monoclinic Sr<sub>2</sub>LuTaO<sub>6</sub> (P2<sub>1</sub>/c) by r2SCAN meta-GGA -> energy separation between the two highest valence bands 0.00 eV
monoclinic ordered RbBa<sub>0.5</sub>Sr<sub>0.5</sub>Cl<sub>3</sub> (P2<sub>1</sub>/c) by r2SCAN+rVV10 -> energy separation between the two highest valence bands 0.00 eV
rhombohedral Mg<sub>3</sub>PN (R-3c) by r2SCAN meta-GGA -> energy separation between the two highest valence bands 0.12 eV
triclinic AlPNCl<sub>5</sub> (P-1) by r2SCAN+rVV10 -> energy separation between the two highest valence bands 0.01 eV